DFT results

Compound, Case, Theory, Remark, Result
bilayer of PtSSe (S-Pt-Se from the bottom) on GaS sliding from AbbA BcA to AbbA CaB stacking, "stacking order: bottom → top, anions: uppercase, in-plane lattices: strained to match", rev-vdW-DF2, not checked against measurements, "in-plane lattice parameter a 3.614 Å; change in the electrostatic potential jump, upper minus lower vacuum 128.3 mV; 2D switchable OOP polarization (half the absolute change in dipole moment per area) 0.568 pC/m"
a bilayer of BiTeCl (Te-Bi-Cl from the bottom) sliding from AbC AcB to AbC BaC stacking, "sites lettered from the bottom, anions in capitals", optB86b-vdW, not checked against measurements, "lattice parameter fixed to that of the isolated monolayer 4.236 Å; change in the electrostatic potential jump, upper minus lower vacuum 43.8 mV; 2D switchable OOP polarization (half the absolute change in dipole moment per area) 0.194 pC/m"
bilayer of BiTeI (Te-Bi-I from the bottom) on BiTeI (I-Bi-Te from the bottom) sliding from AcB CaB to AcB AbC stacking, "site letters run upward through the stack, cations lowercase and anions uppercase", r²SCAN+rVV10, not checked against measurements, "lattice parameter fixed to that of the isolated monolayer 4.352 Å; magnitude of the dipole-induced potential step across an isolated BiTeI layer on this lattice 0.380 V; change in the electrostatic potential jump, upper minus lower vacuum 75.2 mV; 2D switchable OOP polarization (half the absolute change in dipole moment per area) 0.333 pC/m; interlayer binding energy 15.42 meV/Å^2; activation energy for interlayer sliding 25.47 meV per unit cell"
parallel bilayer of CdI2-type CaBr2 sliding from AbC AbC to AbC BcA stacking, "site letters run upward through the stack, cations lowercase and anions uppercase", optB86b-vdW, not checked against measurements, lattice parameter fixed to that of the isolated monolayer 4.204 Å
a bilayer of MoSSe (S-Mo-Se from the bottom) on MoSSe (Se-Mo-S from the bottom) sliding from AbA BcB to AbA CaC stacking, "under a vertical pressure of 1 GPa, sites lettered from the bottom, anions in capitals", LDA, not checked against measurements, "lattice parameter fixed to that of the isolated monolayer 3.182 Å; change in the electrostatic potential jump, upper minus lower vacuum 237.3 mV; 2D switchable OOP polarization (half the absolute change in dipole moment per area) 1.051 pC/m; activation energy for interlayer sliding 28.69 meV per unit cell; area-normalized sliding barrier 3.273 meV/Å^2; theoretical shear strength for interlayer slip 906 MPa"
parallel bilayer GaS sliding from the AbbA BccB to the AbbA CaaC configuration, "P_⊥ = 1 GPa, sites bottom → top, anions uppercase", r²SCAN+rVV10, not checked against measurements, "lattice parameter fixed to that of the isolated monolayer 3.576 Å; change in the electrostatic potential jump, upper minus lower vacuum 31.0 mV; 2D switchable OOP polarization (half the absolute change in dipole moment per area) 0.137 pC/m; activation energy for interlayer sliding 20.61 meV per unit cell; area-normalized sliding barrier 1.861 meV/Å^2; 2D elastic stiffness constant C11 of the monolayer 97.3 N/m"
"single-layer AlInSe2Te with the α-In2Se3 structure, layer sequence Se–Al–Te–In–Se from the bottom", "geometry optimized from a polar guess, CN 4 metal at the bottom and CN 6 metal at the top", LDA, not checked against measurements; the polar form is unstable; another form is lower than the polar one, in-plane lattice parameter a 3.947 Å
a bilayer of PtSSe (S-Pt-Se from the bottom) on PtSe2 sliding from AbC AbC to AbC BcA stacking, "sites lettered from the bottom, anions in capitals, strained to a common lattice", optB86b-vdW, not checked against measurements, "in-plane lattice parameter a 3.666 Å; change in the electrostatic potential jump, upper minus lower vacuum 99.5 mV; 2D switchable OOP polarization (half the absolute change in dipole moment per area) 0.440 pC/m"
parallel-oriented bilayer of GaSe-type InTe sliding with AbbA BccB as the initial and AbbA CaaC as the final stacking, "site letters run upward through the stack, cations lowercase and anions uppercase", r²SCAN+rVV10, -, lattice parameter fixed to that of the isolated monolayer 4.297 Å
4-layer GaSe in the AbbA-BccB-AbbA-BaaB stacking order, "site letters run upward through the stack, cations lowercase and anions uppercase", rev-vdW-DF2, not checked against measurements, lattice parameter fixed to that of the isolated monolayer 3.783 Å; change in electrostatic potential from the bottom vacuum to the top vacuum 0.3 mV; out-of-plane 2D polarisation (positive upwards) 0.003 pC/m
"α-In2Se3-type monolayer Al2SeTe2 (Se-Al-Te-Al-Te, bottom to top)", "geometry optimized from a polar guess, CN 4 metal at the bottom and CN 6 metal at the top", LDA, not checked against measurements; another form is lower than the polar one, in-plane lattice parameter a 3.916 Å
a bilayer of PtSSe (S-Pt-Se from the bottom) on SnS2 sliding from AbC AcB to AbC BaC stacking, "sites lettered from the bottom, anions in capitals, strained to a common lattice", r²SCAN+rVV10, not checked against measurements, "in-plane lattice parameter a 3.630 Å; biaxial strain in the SnS2 layer -0.69 %; biaxial strain, PtSSe layer with S-Pt-Se ordering from the bottom 0.65 %; magnitude of the dipole-induced potential step across an isolated PtSSe layer on this lattice 0.736 V; change in the electrostatic potential jump, upper minus lower vacuum -160.3 mV; 2D switchable OOP polarization (half the absolute change in dipole moment per area) 0.709 pC/m"